compound & space group & system & functional & remark & result \\
\hline
LaYRuCu & F-43m & (110) surface, 4.9 Å film & SevenNet-l3i5 (machine-learned potential) & - & E$_{surf}$ 0.41 J/m2 \\
Co$_3$Hf$_4$Ir$_4$NiZr$_4$ & No. 215 & - & PBEsol & not the ground state & theoretical bandgap 0.00 eV \\
Al$_7$Ca$_3$Mg$_2$ & - & (100)-oriented slab, ~14 Å thick, indexed on the ordered crystal's axes, outermost Al replaced by Cd & SCAN+rVV10 & doubtful: a label or description may not fit the structure that was computed & work function φ 3.55 eV \\
Y2ScRh3 & Cmmm & (100) surface, 9.4 Å film & r2SCAN & - & theoretical bandgap 0.00 eV \\